compound & space group & method & result & measured \\
\hline
CsNaPdTe$_2$ & Imm2 & r2SCAN+rVV10 & mass per unit volume 5.02 g/cc; crystal binding energy relative to isolated atoms 3.06 eV atom⁻¹ & - \\
(101) RhSn$_2$ surface & I4/mcm & DFT-r2SCAN & surface energy σ 0.83 J/m² & - \\
CuInGeS$_4$ & I$\bar{4}$ & r2SCAN+rVV10 & mass per unit volume 4.24 g/cc; energy relative to competing phases 7 meV/atom; crystal binding energy relative to isolated atoms 3.85 eV atom⁻¹ & CuInGeS4 (tetragonal): density 4.02 g/cm³ (directly measured) \\
Li$_7$CuGa$_8$Te$_{16}$ & P$\bar{4}$ & DFT-r2SCAN & bulk elastic modulus 33 GPa & - \\
BaTe$_2$O$_7$ & P2$_1$2$_1$2$_1$ & DFT-HSE06 & calculated VBM–CBM gap 3.15 eV & - \\
Zr4N5 & C2/m & DFT-r2SCAN & formation energy from the elements -1.70 eV atom⁻¹ & - \\
NaSr$_2$AsO$_4$ & Pmn2$_1$ & DFT-r2SCAN & formation energy from the elements -2.39 eV atom⁻¹ & - \\
(111) PtCu$_7$ surface & Fm$\bar{3}$m & DFT-r2SCAN & surface energy σ 1.61 J/m² & - \\
LiMg$_2$InS$_4$ & P4/mmm & DFT-r2SCAN & bulk elastic modulus 76 GPa & - \\
(01$\bar{1}$) Th$_7$Zr$_3$O$_{20}$ surface & P$\bar{1}$ & DFT-r2SCAN & surface energy σ 1.03 J/m² & - \\
V$_2$W$_3$O$_{12}$ & Pbcn & DFT-r2SCAN & mass per unit volume 4.93 g/cc; energy relative to competing phases 38 meV/atom; crystal binding energy relative to isolated atoms 6.36 eV atom⁻¹ & - \\
Ca$_2$ScTaO$_6$ & P2$_1$/c & DFT-r2SCAN & shear modulus G 98 GPa; elastic modulus (E) 247 GPa & - \\